DFT results

MnPd3Cu (space group C2/c, monoclinic) by r²SCAN → electrons per atom (filled shells, Mn 3d) 5.4, band centre from the Fermi level (filled shells, Mn 3d) -3.08 eV, electrons per atom (filled shells, Pd 4d) 9.4, band centre from the Fermi level (filled shells, Pd 4d) -2.75 eV, electrons per atom (filled shells, Cu 3d) 9.8, band centre from the Fermi level (filled shells, Cu 3d) -2.30 eV
C6H6N4O3Pb (space group P2_1/c, monoclinic) by r2SCAN+rVV10 → nearest neighbours (Pb–O) 2.55 Å
Li2Sn3Br8 (space group C2/m, monoclinic) by r2SCAN+rVV10 shifted to the HSE06 gap → refractive index at long wavelengths 2.14, electronic permittivity 4.60, refractive index at 589 nm 2.26, birefringence at long wavelengths 0.033, birefringence at 589 nm 0.036, Abbe number 13
Na2YHgF8 (space group P-1, triclinic) by r²SCAN → electrons per atom (filled shells, Y 4d) 0.9, band centre from the valence band top (filled shells, Y 4d) -2.34 eV, electrons per atom (filled shells, Hg 5d) 9.5, band centre from the valence band top (filled shells, Hg 5d) -4.66 eV, electrons per atom (filled shells, F 2p) 5.6, band centre from the valence band top (filled shells, F 2p) -1.73 eV